{"formula": "slab of Si(110) whose top-layer atoms are each capped with one H", "case": "etch step (*Si)(*SiH)2Si• + CF3I(g) → (*Si)(*SiH)2SiI + CF3(g) (the dangling bond taking I from CF3I), simulation box with 1.25 nm² in-plane area", "xc": "r2SCAN+rVV10", "remark": "the saddle may be that of another motion", "Si-I distance at the transition state (a bond that the reaction forms) [Å]": 3.87, "iodine–carbon separation in the transition state for the bond that breaks [Å]": 2.16}
{"formula": "HfS2/MgCl2 heterostructure (HfS2 bottom, MgCl2 top), layers parallel, midway between AbC AbC and AbC BcA stacking", "case": "anion positions in capital letters, lowest plane first, strained to remove the lattice mismatch", "xc": "HSE06-D3(BJ) on r2SCAN+rVV10 geometries", "remark": "not checked against measurements; sensitive to the layer spacing, which this method didn't relax", "bilayer energy minus that of the AbC AbC stacking sequence [meV per unit cell]": 18.89}
{"formula": "amorphous oxide of Ga and Zn in the atomic ratio 5:1", "case": "O atom (bonded to 3 Ga at 1.85 to 1.97 Å), melt-quench model no. 3, without defects", "xc": "HSE06 on r2SCAN geometries", "remark": "such values missed their lab check; a learned potential made the glass", "oxygen-17 quadrupolar coupling C_Q [MHz]": 3.64}
{"formula": "amorphous In3GaZn2O8 with an amorphous HfO2 overlayer", "case": "O atom (bonded to 3 Hf at 2.12 to 2.34 Å; 3.5 Å from the defect's centre; 2.1 Å into the amorphous HfO2 from the interface) at an O vacancy (charge +2; 4.4 Å into the amorphous HfO2 from the interface) in a stack", "xc": "r2SCAN ΔSCF on HSE06 geometries", "remark": "atoms' shifts narrowly missed their lab check; one small model of the interface; includes a wider rearrangement of the stack; atoms move off their sites; the defect has rebonded away from its first site", "ΔBE(O 1s) vs. the interior mean of defect-free amorphous HfO2 [eV]": 0.32}
{"formula": "amorphous oxide of In and Ga in the atomic ratio 1:1", "case": "Ga atom (bonded to 4 O; 2.78 Å from the defect) at interstitial H (charge +1; as a hydroxyl; nearest metals In at 2.5 Å, In at 2.6 Å, In at 2.7 Å, Ga at 2.8 Å and Ga at 2.8 Å)", "xc": "DFT-r2SCAN", "remark": "not checked against measurements; a learned potential made the glass; includes a lasting rearrangement of the glass; without the cell's charged background, about 0.2 eV higher per unit of positive charge; with the core hole its sign may differ", "initial-state contribution to the Ga 1s binding energy shift from the average over Ga atoms in the defect-free film [eV]": -0.12, "change in the atom's initial-state Ga 1s binding energy on introducing the defect [eV]": -0.04}
{"formula": "alpha-Al2O3", "sg": "R-3c", "case": "Hf on Al's site next to interstitial O, charge -1", "xc": "DFT-r2SCAN", "remark": "such values missed their lab check, which had only other elements", "ΔE_B(Al 2p) w.r.t. perfect bulk (initial-state approx., 1 atom, 2.3 Å from defect center) [eV]": -0.20, "ΔE_B(Al 2p) w.r.t. perfect bulk (initial-state approx., 1 atom, 2.5 Å from defect center) [eV]": -0.12, "ΔE_B(Al 2p) w.r.t. perfect bulk (initial-state approx., 1 atom, 2.6 Å from defect center) [eV]": -0.30, "ΔE_B(Al 2p) w.r.t. perfect bulk (initial-state approx., 1 atom, 4.4 Å from defect center) [eV]": -0.69}
{"formula": "aminated m-HfO2(001) with 3.8 bridging NH2/nm² and 3.8 bridging OH/nm²", "case": "surface Hf atom (bonded to 6 O; 1.7 Å below the adsorbate-free surface's top heavy atom) beside intact adsorbed Cl2, surface concentration Γ = 0.95 nm⁻²", "xc": "PBEsol ΔSCF on r2SCAN+rVV10 geometries", "remark": "its lab check passed, but had no case like this; the surface is metastable, as it has a lower form; at best metastable, as a reacted form is lower; a bond of the surface opens; less sure for a transition metal in a compound", "hafnium 4f7/2 core-electron binding energy shift (ΔCEBE) from the same level in the substrate [eV]": 0.09}
{"formula": "m-phase HfO2(001) on an amorphous SiO2 layer", "case": "Hf atom (bonded to 5 O at 1.95 to 2.12 Å; 2.1 Å from the defect's centre; 1.7 Å into the monoclinic HfO2 from the interface) at an O vacancy (charge +2; 0.8 Å into the monoclinic HfO2 from the interface) in a stack", "xc": "HSE06 ΔSCF", "remark": "atoms' shifts narrowly missed their lab check; one small model of the interface; the frozen core made Hf's shifts 21% too large in test molecules; not converged with the cell's size", "E_B(Hf 4f) − mean E_B(Hf 4f, interior of defect-free monoclinic HfO2) [eV]": 1.21}